PBEsol predicts that an As substitutional on Sn in IrLaSn (P31m) (1 of 9 replaced) has a substitution energy of -0.08 eV.
HSE06 predicts that an Ag substitutional on Mg in Ca₂Ge₃MgZn₄ (P4̄m2) (1 of 4 replaced) has a substitution energy of 0.17 eV.
r2SCAN+rVV10 predicts that Cu substituting for Ag (site 3 of 3) in ZrAg5 (P4/mmm) (1 in 20) has a substitution energy of 0.24 eV.
r2SCAN+D3(BJ) predicts that a P substitutional on As in ordered InAs₀.₅Sb₀.₅ (I4̄2d) (1 of 8 replaced) (remark: doubtful: it includes the strain energy of another functional's geometry) has a substitution energy of 0.09 eV.
r2SCAN predicts that S substituting for Te in rock-salt PbTe (Fm-3m) (1 in 16) has a substitution energy of -0.13 eV.
optB88-vdW predicts that an As substitutional on N in Ba₃F₃N (P2₁/m) (1 of 4 replaced) (remark: doubtful: it includes the strain energy of another functional's geometry) has a substitution energy of 0.67 eV.
BLYP predicts that Sr substituting for Y (next to 2 Al, 10 Y and 1 Zn) in Y8ZnAl2 (P-1) (1 in 24) (remark: doubtful: it includes the strain energy of another functional's geometry) has a substitution energy of 0.38 eV.
PBEsol predicts that a Zr substitutional on Nb in FeNb₄P (P4/mcc) (1 of 16 replaced) has a substitution energy of -0.09 eV.
r2SCAN+rVV10 predicts that a Ga substitutional on In (6-fold site) in CsIn₃ (F222) (1 of 18 replaced) has a substitution energy of 0.24 eV.
r2SCAN predicts that Si substituting for Ga (4-fold site) in Ga2Al4N3P3 (Cm) (1 in 4) has a substitution energy of 0.77 eV.
r2SCAN+SOC gives a Zr substitutional on Ti (next to 5 C and 1 N) in CHfNTi (P4mm) (1 of 12 replaced) (remark: doubtful: it includes the strain energy of another functional's geometry) a substitution energy of 0.03 eV.
LDA predicts that a Fe substitutional on Zn in sanmartinite (zinc tungstate) (1 of 4 replaced) (remark: doubtful: it includes the strain energy of another functional's geometry) has a substitution energy of 1.58 eV.
LDA gives an Au substitutional on Cu in Al₃Cu₂Ni (P4/mmm) (1 of 8 replaced) (remark: doubtful: it includes the strain energy of another functional's geometry) a substitution energy of -0.07 eV.
PET-OMAD-S (machine-learned potential) predicts that a Br substitutional on Se in CSc₅Se₄ (I4/m) (1 of 12 replaced) has a substitution energy of 1.14 eV.
PET-OMat-S+D3(BJ) (machine-learned potential) predicts that a Br substitutional on Se (site 1 of 2) in Cu₃PS₂Se₂ (Pmn2₁) (1 of 8 replaced) has a substitution energy of 0.03 eV.
PET-OMat-S (machine-learned potential) predicts that a Re substitutional on Ge in α-germanium telluride (1 of 27 replaced) has a substitution energy of 2.88 eV.
r2SCAN+D3(BJ) predicts that an I substitutional on Se (6-fold site) in Sb₂SeTe₂ (P1̄) (1 of 6 replaced) has a substitution energy of 0.55 eV.
PET-OMat-S (machine-learned potential) predicts that an Ag substitutional on Sr in tetragonal strontium hafnate (1 of 6 replaced) has a substitution energy of 6.99 eV.
PBEsol predicts that a Zn substitutional on Pt in fluorite-type PtSn₂ (1 of 8 replaced) (remark: doubtful) has a substitution energy of 1.80 eV.
HSE06 predicts that Sb substituting for Ge (9-fold site) in Sr5Ge3 (I4/mcm) (1 in 12) has a substitution energy of -1.08 eV.
PET-OMat-S (machine-learned potential) predicts that Cr substituting for W in TiV4W (F-43m) (1 in 4) has a substitution energy of 1.11 eV.
r2SCAN gives Br substituting for Cl in Fr2TaCl6 (Fm-3m) (1 in 24) a substitution energy of 0.44 eV.
PET-OMat-S (machine-learned potential) gives a Cu substitutional on Pt in PtTa₃ (Pm3̄n) (1 of 8 replaced) a substitution energy of 2.31 eV.
PBEsol predicts that an In substitutional on Ge in L12 GeNi₃ (Pm3̄m) (1 of 8 replaced) has a substitution energy of 1.24 eV.
HSE06 predicts that a Co substitutional on Ni (12-fold site) in CeNi₉Si₂ (I4₁/amd) (1 of 18 replaced) has a substitution energy of 0.94 eV.
PET-MAD-S 1.6 (machine-learned potential) gives a La substitutional on Ba in BaPt₄Si₄ (I4/m) (1 of 4 replaced) a substitution energy of -0.15 eV.
MACE-MPA-0+D3(BJ) (machine-learned potential) gives a Mg substitutional on Zn (site 1 of 2) in HgS₃Zn₂ (R3m) (1 of 8 replaced) a substitution energy of -1.31 eV.
r2SCAN predicts that a Sb substitutional on Zr (site 1 of 4) in Te₆Zr₅ (P3̄m1) (1 of 15 replaced) has a substitution energy of 3.13 eV.
r2SCAN gives an Al substitutional on Cd in chalcopyrite cadmium tin arsenide (I4̄2d) (1 of 8 replaced) (remark: doubtful) a substitution energy of -0.14 eV.
PBEsol gives a Sc substitutional on Nb in NbW₂ (Fd3̄m) (1 of 8 replaced) a substitution energy of -0.79 eV.
TM gives a Ge substitutional on In in chalcopyrite silver indium sulfide (1 of 8 replaced) a substitution energy of 1.44 eV.
PBEsol gives Sc substituting for Hf in HfTiAsP (P-6m2) (1 in 8) a substitution energy of -0.36 eV.